{"compound": "2H-MoS2", "space_group": "P63/mmc", "system": "O on S's site next to interstitial H, 2H polytype, at the measured lattice, charge +1, C3v symmetry, atom: the defect's H, with 1 O as neighbours", "method": "DFT (r2SCAN)", "Einstein frequency along the stiffest axis (all other atoms fixed) [cm-1]": 3504, "single-atom vibrational frequency along the axis of intermediate stiffness with all other atoms frozen [cm-1]": 743, "lowest principal Einstein frequency of the atom with the rest of the lattice held fixed [cm-1]": 743}
{"compound": "Ti-decorated Σ9 (114)[1-10] symmetric tilt grain boundary in bcc Mo", "system": "substitutional (Mo replaced), solute loading 2.37 atoms per nm²", "method": "r2SCAN + Landauer transport", "remark": "this method missed its lab check on pure metals' clean boundaries; may not be converged", "change in specific resistance relative to the clean grain boundary [fΩ m²]": -0.022, "area-normalized resistance [fΩ m²]": 0.869, "average reflection probability R [%]": 51.6, "ballistic Landauer conductance per unit area [×10¹⁵ S/m²]": 0.5943}